First-principles data

rev-vdW-DF2 gives solid Mg(thd)2(en) (ordered representation of a disordered molecular crystal, in space group P-1, primitive cell containing 4 formula units) (remark: this method missed its lab check on differences between like compounds; this functional's sublimation energies depend on the pseudopotentials) a ΔE_sub (static, no vibrations) of 160.6 kJ/mol, an estimated sublimation enthalpy ΔH_sub at 298 K (static ΔE_sub − 2RT) of 155.6 kJ/mol, a cohesive energy of the crystal relative to unrelaxed molecules of 177.9 kJ/mol and an energy change on relaxing an isolated molecule from its crystal geometry of -17.3 kJ/mol.